First-principles data

Within r2SCAN meta-GGA, VPd12Ag3 (P4/mmm, no. 123) is found to have a DOS at EF of 1.07 per eV per atom.
Within r2SCAN meta-GGA, ordered Ta0.25Nb0.75Ru (P4/mmm, no. 123) is found to have a DOS at EF of 0.87 per eV per atom.
Within r2SCAN meta-GGA, Nb3V2Mo3 (Immm, no. 71) is found to have a DOS at EF of 0.78 per eV per atom.
Within r2SCAN meta-GGA, Ta4GaSiC2 (P-6m2, no. 187) is found to have a DOS at EF of 0.32 per eV per atom.
Within r2SCAN meta-GGA, Ca2Ni3Sn (R-3m, no. 166) is found to have a DOS at EF of 0.57 per eV per atom.
V2Rh9Ir (P4/mmm, no. 123) was studied in r2SCAN meta-GGA, where its DOS at EF equals 0.97 per eV per atom.
Within r2SCAN meta-GGA, La3Pd2Pt2Ge4 (Immm, no. 71) is found to have a DOS at EF of 0.61 per eV per atom.
Within r2SCAN meta-GGA, Sr4PtAu (P4/mmm, no. 123) is found to have a DOS at EF of 0.62 per eV per atom.
Ta2CoRh (P4/mmm, no. 123) was studied in r2SCAN meta-GGA, where its DOS at EF equals 0.62 per eV per atom.
Within r2SCAN meta-GGA, SrAg2In2 (I4/mmm) is found to have a DOS at EF of 0.46 per eV per atom.
Pd6AgZn5 (Immm) was studied in r2SCAN meta-GGA, where its DOS at EF equals 0.21 per eV per atom.
Within r2SCAN meta-GGA, TaNb2B6 (P6/mmm, no. 191) is found to have a DOS at EF of 0.35 per eV per atom.